According to DFT-r2SCAN, orthorhombic LaPdIn4 [Cmcm] has an atomic volume of 24.1 Å³ per atom.